First-principles data

Crystal & Symmetry & Case & Method & Remark & Result \\
\hline
monoclinic HfO₂ & - & pair made of a C-on-O substitution and a La-on-Hf substitution, charge -2, spin 1/2, on the O site with 4 Hf at a mean 2.20 Å, about C1 symmetry, nucleus: O with 4 Hf at 2.09 to 2.34 Å, 2.65 Å from the atom with the most spin & hybrid DFT (HSE06) & - & isotropic part of the ¹⁷O hyperfine tensor -19.1 MHz; ¹⁷O dipolar hyperfine coupling T (A∥ = a_iso + 2T) -4.60 MHz; Voronoi spin population of the atom 0.032 electrons; atomic s spin population ρ_s (PAW sphere) 0.002 electrons; site-projected net spin of p character (PAW sphere) 0.021 electrons \\
baddeleyite (ZrO₂) & - & pair made of a Hf-on-Zr substitution and a N-on-O substitution, charge +2, spin 1/2, on the O site with 3 Zr at a mean 2.09 Å, about C1 symmetry, nucleus: O with 1 Hf at 2.06 Å and 2 Zr at 2.08 to 2.13 Å, 2.71 Å from the atom with the most spin & hybrid DFT (HSE06) & - & isotropic part of the ¹⁷O hyperfine tensor -8.49 MHz; ¹⁷O dipolar hyperfine coupling T (A∥ = a_iso + 2T) -4.42 MHz; quadrupolar coupling constant χ of oxygen-17 -0.98 MHz; electric field gradient asymmetry parameter 0.24; Voronoi spin population of the atom 0.025 electrons; atomic s spin population ρ_s (PAW sphere) 0.001 electrons \\
alpha-Al2O3 & R-3c & N on O's site next to interstitial Cu, charge -1, spin 1/2, about C1 symmetry, nucleus: O with 4 Al at 1.85 to 2.00 Å, 1.9 Å from the atom with the most spin & r2SCAN on HSE06 geometries & this charge is never the stable one; in a test radical the isotropic part was over 25% off the all-electron value & isotropic part of the ¹⁷O hyperfine tensor -31.9 MHz; ¹⁷O dipolar hyperfine coupling T (A∥ = a_iso + 2T) -2.16 MHz \\